1. TiBr₃ (titanium tribromide), ultrathin sheet, ε_xx = +1.5%, other strain components zero, x ∥ shortest lattice vector: DFT (PBEsol) work function 4.9 eV
2. rhombohedral manganese cobalt palladium antimonide (Mn₂CoPdSb₂) (space group R3m): PET-OMat-S (machine-learned potential) formation energy -0.2 eV per atom
3. MgHg3S4 (space group Pm): MACE-MPA-0 (machine-learned potential) volume 26 Å³ per atom
4. SnGeSeTe (space group Pmm2): DFT (PBE) volume 29 Å³ per atom